Calculated properties

According to r2SCAN+rVV10//rev-vdW-DF2, the reaction RuCp2* + O* → Ru(cyclo[CCHCHCHCH])(Cp)* + OH* on Ru(10-11) (remark: this method puts whole depositions too far uphill) has a ΔE$_{rxn}$ (species adsorbed separately) of -2.58 eV.
According to optB88-vdW//rev-vdW-DF2, BH$_2$Cl(ads) → BH$_2$(ads) + Cl(ads) on the Mo(111) surface (remark: not checked against measurements) has a ΔE$_{rxn}$ (species adsorbed separately) of -1.05 eV.